Simulation summary

monoclinic FeCaCl6 (C2/c, monoclinic)
functional: r2SCAN+U+rVV10 shifted to the HSE06 gap
calculated onset above band gap: 0.07 eV
onset of direct absorption at 10 per μm: 1.95 eV
direct absorption at 589 nm: 20 per μm
efficiency of an ideal solar cell 0.5 μm thick by direct absorption: 27.2 %

Pt6In2B (Fm-3m)
functional: r²SCAN
field gradient Vzz (Pt): -8.68 ×10²¹ V/m²
field gradient's asymmetry (Pt): 0.00

orthorhombic AuIrTi (Cmcm, orthorhombic)
functional: r²SCAN
quadrupole coupling size (Ir): 214 MHz
highest NQR line (Ir): 112 MHz
field gradient Vzz (Au): -6.74 ×10²¹ V/m²
field gradient's asymmetry (Au): 0.61
quadrupole coupling size (Au): 89.2 MHz
highest NQR line (Au): 47.3 MHz

film of cubic C(100) on hexagonal Sc2O2S(0001)
functional: r2SCAN+rVV10
interface dipole: 2.30 eV

tetragonal strontium chromite (I4/mcm, tetragonal)
functional: r2SCAN+U
volume: 11.1 Å³/atom

Au2RuF8 (P-1)
functional: r2SCAN+rVV10
field gradient Vzz (Au): -10.4 ×10²¹ V/m²
field gradient's asymmetry (Au): 0.54
quadrupole coupling size (Au): 137 MHz
highest NQR line (Au): 72.0 MHz

cubic IrMgLi2 (P-43m, cubic)
functional: r²SCAN
field gradient Vzz (Ir): 0.64 ×10²¹ V/m²
field gradient's asymmetry (Ir): 0.00
quadrupole coupling size (Ir): 12.6 MHz
highest NQR line (Ir): 6.28 MHz

CdO (R3m)
functional: HSE06 + spin-orbit coupling
undoped conductivity over relaxation time (a, 600 K): 0.00025 ×10¹⁸ per Ω m s
undoped conductivity over relaxation time (a, 900 K): 0.014 ×10¹⁸ per Ω m s
undoped conductivity over relaxation time (c, 600 K): 0.00024 ×10¹⁸ per Ω m s
undoped conductivity over relaxation time (c, 900 K): 0.013 ×10¹⁸ per Ω m s

tetragonal RuMn3Ti4 (P4/mmm, tetragonal)
functional: r2SCAN + spin-orbit coupling
orbital moments (spins along c, Ru): 0.011 μB
orbital moments (spins along a, Ru): 0.009 μB

fluorite-type In2Au
functional: MS2
longitudinal speed of sound: 3.26 km/s
transverse speed of sound: 1.55 km/s
Debye temperature: 182 K
experiment: Debye temperature = 187 K

orthorhombic AlGa2CuIr2Zr3 (Amm2, orthorhombic), 193Ir Mössbauer spectroscopy
functional: r²SCAN
quadrupole splitting (Ir): 6.28 mm/s
field gradient Vzz (Ir): 40.5 ×10²¹ V/m²
field gradient's asymmetry (Ir): 0.20

triclinic MnCu2Br8 (P-1, triclinic)
functional: r2SCAN+U+rVV10
hole density of states mass: 7.0 m_e
effective density of valence states at 300 K: 4.6e+20 per cm³
distance to the next valence band of its spin: 0.01 eV

rhombohedral InCuSeS (R3m, rhombohedral)
functional: r²SCAN
rms displacement along one axis at 0 K (Cu): 0.055 Å
rms displacement along one axis at 0 K (In): 0.043 Å
rms displacement along one axis at 0 K (Se): 0.044 Å
rms displacement along one axis at 0 K (S): 0.053 Å

AuInSe2 (C2), 197Au Mössbauer spectrum
functional: r2SCAN+rVV10
quadrupole splitting (Au): -4.67 mm/s
field gradient Vzz (Au): -43.9 ×10²¹ V/m²
field gradient's asymmetry (Au): 0.12

orthorhombic SnSr2S3F2 (Pnma, orthorhombic), free carriers (electrons)
functional: r2SCAN + spin-orbit coupling
Seebeck coefficient at 600 K (doping 1e+18 per cm³): -574 μV/K
Seebeck coefficient at 600 K (doping 1e+19 per cm³): -377 μV/K
Seebeck coefficient at 600 K (doping 1e+20 per cm³): -193 μV/K
Seebeck coefficient at 600 K (doping 1e+21 per cm³): -59 μV/K

Ba6Ge2N (P21/c)
functional: r²SCAN
distance to the next valence band of its spin: 0.00 eV